half-Heusler ZrIrAs (space group F-43m) by r2SCAN meta-GGA => compression modulus 170 GPa
trigonal Ni$_{4}$O$_{9}$Ta$_{2}$ (space group P$\bar{3}$c1, #165) by r2SCAN+U => calculated VBM–CBM gap 3.57 eV
tetragonal Be$_{2}$CuInSe$_{4}$ (space group I$\bar{4}$2m, #121), wavelength: 470, thickness: 400, diameter: 20, bias: 0.8, gap: HSE06, bands: semilocal by AMSET (on r2SCAN's bands) => electron drift mobility in the photodiode 388.2 cm²/(V s), μ$_{p}$ in the photodiode 51.1 cm²/(V s)
cubic OsRu$_{3}$Si$_{4}$ (space group Im$\bar{3}$m, #229) by r2SCAN meta-GGA => formation energy -0.57 eV per atom